Computed values

The (11-20) facet of TaNbC2 (P-6m2) (d_slab = 7.4 Å) was studied in DFT-PBEsol, where its surface energy equals 2.52 J/m2.